First-principles data

Formula; System; Method; Remark; Result
bare Cu(111); "reaction HfCl4 → HfCl3* + Cl* at a full inhibitor layer of FC6H4NH2 (bound by FC6H4NH2 → C6H5NF* + ½ H2; 5.4 per nm²), less one molecule per cell,, 1.48 nm² cell"; r2SCAN+rVV10; "not checked against measurements; the inhibitors move aside, over an unknown barrier; the top may be a constrained point on the way into the layer"; "saddle-point energy relative to the isolated reactants 0.35 eV; activation barrier relative to the adsorbed state 0.83 eV; transition-state energy difference between the inhibited and uninhibited surfaces (inhibited − uninhibited, each at its best site) 1.46 eV"
(2×1)-O/Mo(110) with 1/2 ML of O at 3-fold sites; "reaction Ru(tmm)(CO)3 → RuC6H6O2* + CO* (Ru(tmm)(CO)3 = tricarbonyl(trimethylenemethane)ruthenium) at a full inhibitor layer of (dimethylamino)trimethylsilane (bound by SiMe3(NMe2) → SiC3H9* + C2H6N*; 1.1 per nm²), less one molecule per cell,, 1.82 nm² periodic slab model"; r2SCAN+rVV10; "not checked against measurements; from a constrained structure, not a true saddle"; "saddle-point energy relative to the isolated reactants -0.85 eV; transition-state energy difference between the inhibited and uninhibited surfaces (inhibited − uninhibited, each at its best site) -0.39 eV"
bare TiN(100); reaction Co(CO)3(NO) → O* + C3CoNO3*, 1.16 nm² cell; rev-vdW-DF2//r2SCAN+rVV10; "r2SCAN+rVV10 missed its lab check on barriers; its electronic state is in doubt; other bonds change too"; saddle-point energy relative to the isolated reactants -1.24 eV
amorphous HfO₂ film surface with an areal OH density of 6.7/nm²; "reaction O-H* + LaCp3 → O-La(C5H5)2* + CpH (LaCp3 = tris(cyclopentadienyl)lanthanum) at a full inhibitor layer of butanethiol (bound by BuSH + OH* → C4H9S* + H2O; 3.3 per nm²), less one molecule per cell,, 1.19 nm² periodic slab model"; optB88-vdW//r2SCAN+rVV10; "not checked against measurements; one patch of a glass that a learned potential made"; "saddle-point energy relative to the isolated reactants -0.99 eV; activation barrier relative to the adsorbed state 0.70 eV; transition-state energy difference between the inhibited and uninhibited surfaces (inhibited − uninhibited, each at its best site) 0.32 eV; reaction energy before product desorption, relative to the separated reactants -1.37 eV; reaction energy to the fully separated products, referenced to the separated reactants -0.52 eV"
amorphous SiO₂ film surface with an areal OH density of 4.1/nm²; "reaction [C8H17O3P]H* + Hf(NMe2)4 → [C8H17O3P]Hf(NMe2)3* + HNMe2 (Hf(NMe2)4 = tetrakis(dimethylamido)hafnium) at a full inhibitor layer of octylphosphonic acid (bound by OctPO3H2 + OH* → PC8H18O3* + H2O; 4.1 per nm²), 1.45 nm² periodic slab model"; HSE06-D3(BJ)//r2SCAN+rVV10; "not checked against measurements; one patch of a glass that a learned potential made; the slab has a lower form"; "saddle-point energy relative to the isolated reactants 1.40 eV; activation barrier relative to the adsorbed state 2.14 eV"
W (110), bare; "reaction MoO2(acac)2 → C10H13MoO6* + H* (by C-H scission; MoO2(acac)2 = bis(acetylacetonato)dioxomolybdenum) at a full inhibitor layer of butanethiol (bound by BuSH → C4H9S* + ½ H2; 6.1 per nm²), less one molecule per cell,, 1.48 nm² periodic slab model"; rev-vdW-DF2//r2SCAN+rVV10; "not checked against measurements; an unconfirmed saddle; the reference layer relaxed to a lower form"; "saddle-point energy relative to the isolated reactants 0.79 eV; activation barrier relative to the adsorbed state 1.59 eV; transition-state energy difference between the inhibited and uninhibited surfaces (inhibited − uninhibited, each at its best site) 6.21 eV"
Ru (0001), bare; "reaction [C4H9S]* + Hf(MeCp)2Me2 → Me* + [C4H9S]Hf(MeCp)2Me (Hf(MeCp)2Me2 = dimethylbis(methylcyclopentadienyl)hafnium) at a full inhibitor layer of butanethiol (bound by BuSH → C4H9S* + ½ H2; 5.7 per nm²), 1.57 nm² periodic slab model"; rev-vdW-DF2//r2SCAN+rVV10; "not checked against measurements; a structure isn't fully relaxed; an inhibitor lifts off the surface, over an unknown barrier; from a constrained structure, not a true saddle"; "saddle-point energy relative to the isolated reactants 3.34 eV; activation barrier relative to the adsorbed state 3.86 eV"
hydroxylated wurtzite ZnO(0001), with 5.6 bridging OH per nm²; "reaction Ru(dmbd)(CO)3 → RuC9H10O3* (in which the surface's O-H bond parts; Ru(dmbd)(CO)3 = tricarbonyl(2,3-dimethylbutadiene)ruthenium), 1.08 nm² cell"; HSE06-D3(BJ)//r2SCAN+rVV10; "r2SCAN+rVV10 missed its lab check on barriers; the polar slab has an unscreened field"; saddle-point energy relative to the isolated reactants -0.23 eV
amorphous Al₂O₃ film surface with an areal OH density of 7.2/nm²; "reaction O-H* + WOCl4 → O-WOCl3* + HCl at a full inhibitor layer of (dimethylamino)trimethylsilane (bound by SiMe3(NMe2) + H* → SiC3H9* + C2H7N; 2.7 per nm²), 1.11 nm² periodic slab model"; r2SCAN+rVV10; "not checked against measurements; one patch of a glass that a learned potential made; the slab has a lower form"; "saddle-point energy relative to the isolated reactants 0.63 eV; activation barrier relative to the adsorbed state 1.33 eV; transition-state energy difference between the inhibited and uninhibited surfaces (inhibited − uninhibited, each at its best site) 2.01 eV; reaction energy before product desorption, relative to the separated reactants 0.36 eV; reaction energy to the fully separated products, referenced to the separated reactants 0.37 eV"
amorphous Si₂N₂O with surface coverages of 1.7 nm⁻² for NH₂, 3.4 nm⁻² for OH and 3.4 nm⁻² for NH; reaction O-H* + Hf(OtBu)4 → O-Hf(OtBu)3* + tBuOH (Hf(OtBu)4 = tetrakis(tert-butoxo)hafnium), 1.18 nm² periodic slab model; ωB97M-V//r2SCAN+rVV10; "r2SCAN+rVV10 missed its lab check on barriers; crowded by its periodic images; its edge-sharing tetrahedra may be unusually reactive; one patch of a glass that a learned potential made; the slab has a lower form"; saddle-point energy relative to the isolated reactants -1.09 eV
amorphous Si₃N₄, surface groups: 4.3 NH₂/nm² + 4.3 NH/nm²; "reaction [C8H17O3P]H* + HfCl4 → [C8H17O3P]HfCl3* + HCl at a full inhibitor layer of octylphosphonic acid (bound by OctPO3H2 + NH2* → PC8H18O3* + NH3; 4.3 per nm²), less one molecule per cell,, 1.16 nm² periodic slab model"; rev-vdW-DF2//r2SCAN+rVV10; "not checked against measurements; from a constrained structure, not a true saddle; its edge-sharing tetrahedra may be unusually reactive; one patch of a glass that a learned potential made; the reference layer relaxed to a lower form; the slab has a lower form; the top may be a constrained point on the way into the layer"; saddle-point energy relative to the isolated reactants -0.05 eV
bare CoSi2(111), ending in a Si-Co-Si trilayer; "reaction Hf(NMe2)4 → C8H23HfN4* + H* (by C-H scission; Hf(NMe2)4 = tetrakis(dimethylamido)hafnium) at a full inhibitor layer of butanethiol (bound by BuSH → C4H9S* + H*; 3.6 per nm²), less one molecule per cell,, 1.10 nm² cell"; optB88-vdW//r2SCAN+rVV10; not checked against measurements; "saddle-point energy relative to the isolated reactants 0.20 eV; activation barrier relative to the adsorbed state 1.59 eV; transition-state energy difference between the inhibited and uninhibited surfaces (inhibited − uninhibited, each at its best site) 1.99 eV"